Silver at the nickel position (AgNi) in TiNiAl5 [P4/mmm] (1 in every 4 substituted) was studied in r2SCAN, where its energy of substitution equals 2.48 eV.